Q: What does PBEsol on HSE06 geometries give for a Cr-on-Ga substitution in InGaZnO4 (space group No. 10) (Ga and Zn ordered in rows, charge +1, spin 1, about Cs symmetry, nucleus: O with 1 Cr at 1.81 Å, 1 Ga at 1.95 Å and 1 Zn at 2.06 Å, 1.81 Å from the atom with the most spin, mean of 2 alike)?
A: The ¹⁷O isotropic hyperfine coupling constant is 1.11 MHz, the anisotropic part b of the ¹⁷O hyperfine interaction (A∥ = a_iso + 2b) is -5.42 MHz, the C_Q(¹⁷O) is 5.69 MHz and the ∫(ρ↑ − ρ↓) dV over the atom's Voronoi cell is 0.032 electrons.